First-principles data

crystal & space group & system & functional & distance from S to its nearest atom (at the core, charge 0) [Å] & Löwdin charge of S (at the core, charge 0) [e] & distance of its best site from the core's centre (charge 0) [Å] & excess Voronoi volume of its best site in the clean core (charge 0) [%] \\
\hline
cubic zinc telluride & F-43m, No. 216 & S substituting for Te at an undissociated screw dislocation, 1/2⟨110⟩ Burgers vector, ⟨110⟩ line direction, most stable core configuration found, defect spacing 17.3 Å along the line & r2SCAN meta-GGA & 2.22 & -1.08 & 1.2 & 9.9 \\